Calculated properties

Ca4Se3(10-11) surface (space group R-3m, no. 166), 10.6 Å slab / DFT-PBEsol (remark: doubtful: the cells may differ in a second way, such as a distortion that only some of them made, so their differences needn't come from the stated change) / work function Φ 3.76 eV
Rh2KP2(101) surface (space group I4/mmm, no. 139), 7.4 Å slab / DFT-r2SCAN / work function Φ 4.47 eV
MoNb2Ti(110) surface (space group F-43m, no. 216), 9.1 Å slab / r2SCAN+rVV10 / work function Φ 4.62 eV
ScY2Mg(110) surface (space group P4/mmm, no. 123), 12.4 Å slab / r2SCAN+rVV10 / work function Φ 3.15 eV
VWFe2, (110) film, about 8 Å thick, with Mn for the outermost Fe / DFT-PBEsol (remark: doubtful) / work function Φ 4.91 eV
CuAg5Au6(001) surface (space group Immm, no. 71), 18.2 Å slab / r2SCAN+rVV10 / work function Φ 4.74 eV
IrScO4(010) surface (space group P21/c, no. 14), 7.6 Å slab / optB86b-vdW / work function Φ 6.15 eV
Ga3PAs2, thin (010)-oriented layer, thickness ≈ 10 Å, indexed as {10-10} in the underlying hexagonal cell, Bi substituted for the outermost As / PBEsol+D3(BJ) (remark: doubtful) / work function Φ 3.41 eV
MgRuNiAl (space group F-43m), (110) surface, 12.6 Å film / MVS / work function Φ 4.37 eV
ZrB12 (zirconium dodecaboride) (space group Fm-3m, no. 225), (001) facet, 3.7 Å slab / sX-LDA / work function Φ 6.17 eV
Al6FeGe2(10-10) surface (space group P-62m, no. 189), 5.8 Å slab / DFT-HSE06 / work function Φ 4.01 eV
Al5Rh6Mn(010) surface (space group Cmmm, no. 65), 6.3 Å slab / DFT (LDA) / work function Φ 4.90 eV